Formula  Symmetry  Theory  Minimum Ge–Ge interatomic distance [Å]  Minimum silver–germanium bond distance d$_{min}$ [Å]  Minimum palladium–germanium bond distance d$_{min}$ [Å]  Minimum strontium–germanium bond distance d$_{min}$ [Å]
SrPdAgGe$_2$  I$\bar{4}$m2  DFT (r2SCAN)  2.52  2.59  2.59  3.39